Simulation summary

crystal  space group  case  theory  remark  result
NaGaSe2  P-3m1  -  BEEF-vdW  -  formation energy per atom -0.7 eV per atom
TiPtSi  P63mc  -  DFT-PBEsol  without LO-TO splitting  highest phonon wavenumber at q = 0 (without LO–TO splitting) 346 cm-1
AlB3N3Sb  R3m  on the lattice of AlB3N3As  DFT-HSE06  -  theoretical Eg 0.0 eV
Si2Sb2TeSe5  P1  -  optB86b-vdW  -  mean atomic volume 27 Å3/atom
Mn2Pt3  I4/mmm  -  OFR2  not the ground state  magnetization M 1.8 Bohr magnetons per atom
AuScS2  R3m, no. 160  -  DFT-r2SCAN  -  harmonic average of the effective mass of holes over crystal directions 0.437 mₑ; E − E(R-3m) 140.0 meV atom⁻¹
Rb2Zn2OSe2  C2/m  +1% uniaxial strain along [100]  DFT-PBEsol  -  elastic strain energy 0.599 meV atom⁻¹; tension-positive uniaxial stress 0.817 GPa
Cr2SrC2  I4/mmm, no. 139  +1% equibiaxial strain in (001)  DFT-r2SCAN  -  a 3.713 Å; cell parameter along the c axis 10.70 Å; density 4.857 g cm⁻³; average nearest-neighbor distance 2.254 Å; shortest Sr nearest-neighbour distance 3.253 Å; longest Sr–X distance (X = first-shell neighbor) 3.713 Å